Calculations on the (10-1) surface of CaYCuTe3 [P21/m] (ending in Ca over Te) with r2SCAN+rVV10 yield an out-of-plane displacement of outer calcium atoms (positive away from the slab centre) of -0.65 angstrom.
Calculations on a (112)-oriented trisilver phosphate surface [I-42m, tetragonal] (O termination above Ag3P, from the bulk band edges) with HSE06 yield an electron affinity (EA) of 5.63 eV.
Calculations on a (001)-oriented BeCu2SiS4 surface [I-42m, tetragonal] (a half layer of Cu termination above 2 S, from the bulk band edges) with r²SCAN yield an electron affinity (EA) of 2.60 eV.
With r2SCAN+U, we obtain for the (110) surface of W(PO4)F [C2/c] (ending in half a plane of W over F, from the bulk band edges) an electron affinity (EA) of 4.61 eV.
Calculations on Al8Mn4Yb [I4/mmm, tetragonal] with r²SCAN yield a DOS at EF with SOC of 0.77 per eV per atom.
With r2SCAN+rVV10, we obtain for V2CrTe6 [C2/m, monoclinic] a distance between the nearest vanadium and tellurium atoms of 2.65 angstrom and a distance between the nearest chromium and tellurium atoms of 2.71 angstrom.
With HSE06, we obtain for the O_F–Na_Ca pair in fluorite calcium difluoride a pair binding energy (Fermi energy at mid-gap, positive means attraction) of -0.43 eV and a pair binding energy (Fermi energy at the conduction band edge, positive means attraction) of -0.95 eV.
Calculations on a random solid solution of Al3.5Bi0.5C3 [R-3m, rhombohedral] with r²SCAN (remark: The cell didn't keep the structure that is given, since its atoms moved up to 0.9 Å from their sites, so its values are those of a distorted form) yield an alloy mixing energy E_mix of 125.7 meV atom⁻¹, a ΔH_mix/[x(1 − x)] of 2.012 eV per shared site, a ρ_calc of 4.30 g/cc and a V/V_Vegard − 1 of 3.3 %.
Calculations on V_Bi in BiMgBaF [P4/nmm, tetragonal] with r2SCAN+rVV10 with HSE06 band edges yield an unpaired-electron count n_unp at a net charge of +2 of 1, an unpaired-electron count n_unp at a net charge of +1 of 0.00 and an unpaired-electron count n_unp at a net charge of 0 of 1.
Calculations on Br_i in MgLi2Br4 [Cmmm, orthorhombic] (in the growth that favours it most) with r2SCAN with HSE06 band edges yield a ΔHf (EF = E_VBM + Eg/2) of 3.56 eV.
With r2SCAN with HSE06 band edges, we obtain for V_Se in Al2GaCu3Se6 [C2, monoclinic] (site 4c at 0.08 0.12 0.17) an unpaired-electron count n_unp at a net charge of +2 of 0.00, an unpaired-electron count n_unp at a net charge of 0 of 0.00, an unpaired-electron count n_unp at a net charge of -1 of 1 and an unpaired-electron count n_unp at a net charge of -2 of 0.00.
With r²SCAN, we obtain for a (001)-oriented FeCa4N4 surface [Ibca, orthorhombic] (N termination above 2 Ca) an offset of the empty surface band minimum below the bulk CBM of 0.24 eV and a scalar surface stress ½ Tr f (positive if tensile) of 0.3 N/m.
With r2SCAN with HSE06 band edges, we obtain for N on S's site in AgCuHgSiS4 [I-4] (in the growth that favours it most) (remark: further charges may be stable) a defect formation energy ΔHD,q (q = +1, EF = EV) of 3.38 eV, a defect formation energy ΔHD,q (q = 0, EF = EV) of 2.98 eV and a defect formation energy ΔHD,q (q = -1, EF = EV) of 3.56 eV.
With r²SCAN, we obtain for a (100)-oriented Cu3YO4 surface [Pm-3n, cubic] (a half layer of YCu2 termination above CuO4) a scalar surface stress ½ Tr f (positive if tensile) of 0.8 N/m.
Calculations on a (10-10)-oriented PbCuYb surface [P6_3/mmc, hexagonal] (a half layer of Yb termination above CuPb) with r²SCAN yield a work function Φ of 2.88 eV.
Calculations on a (10-10)-oriented Mn3SbTe3 surface [P6_3/m, hexagonal] (Te termination above Sb and, on the other side, Mn termination above Te) with r2SCAN+rVV10 yield an averaged surface energy E_surf of 0.37 J/m² and a directionally averaged mean tensile surface stress f of 0.4 N/m.